Calculated properties

We ran r2SCAN+rVV10 on Hg$_{2}$Cr$_{2}$O$_{8}$·H$_{2}$O (space group C2/c) and found that its hole mass (along b) is 3.4 m_e, its hole mass (at 8° from [10−1]) is 4.5 m_e and its hole mass (at 2° from [101]) is 9.2 m_e.

We ran r2SCAN on ordered Hg$_{0.5}$Zn$_{0.5}$S (space group Pna2$_{1}$) and found that its hole mass (along a) is 0.87 m_e, its hole mass (along b) is 0.93 m_e and its hole mass (along c) is 1.4 m_e.

When V3Si2O5(OH)4 (space group P31m) is calculated with r2SCAN+U+rVV10, the hole mass (in the ab plane) is 2.9 m_e.

When SrCuTiSe3 (space group Cmcm) is calculated with r2SCAN, the hole mass (along a) is 1.4 m_e, the hole mass (along c) is 4.5 m_e and the hole mass (along b) is 7.1 m_e.

We ran r2SCAN+U on Ca$_{3}$Co$_{2}$O$_{7}$ (space group Cc) and found that its hole mass (at 2° from the normal to the ab plane) is 2.2 m_e, its hole mass (along b) is 11 m_e and its hole mass (at 2° from a) is 21 m_e.

When Ba$_{2}$GaSbS$_{5}$ (space group Pnma) is calculated with r2SCAN+rVV10, the hole mass (along b) is 0.69 m_e, the hole mass (along a) is 5.3 m_e and the hole mass (along c) is 13 m_e.

We ran r2SCAN+rVV10 on BaNdAgTe$_{2}$Se (space group Cmcm) and found that its hole mass (along a) is 0.34 m_e, its hole mass (along b) is 0.56 m_e and its hole mass (along c) is 1.1 m_e.

When K$_{3}$SrPu$_{2}$O$_{9}$ (space group Cm) is calculated with r2SCAN, the hole mass (along b) is 5.9 m_e.

We ran r2SCAN+rVV10 on Na2TeCl6 (space group R-3) and found that its hole mass (in the ab plane) is 13 m_e and its hole mass (along c) is 7.3 m_e.

When NiAs2O6 (space group P-31m) is calculated with r2SCAN+U, the hole mass (in the ab plane) is 9.5 m_e and the hole mass (along c) is 1.5 m_e.

When RbInBiH (space group R3m) is calculated with r2SCAN+rVV10, the hole mass (in the ab plane) is 0.29 m_e.

We ran r2SCAN+U+rVV10 on SnVI$_{4}$ (space group C2/m) and found that its hole mass (at 14° from the normal to the bc plane) is 1.2 m_e, its hole mass (along b) is 1.6 m_e and its hole mass (at 14° from c) is 2.6 m_e.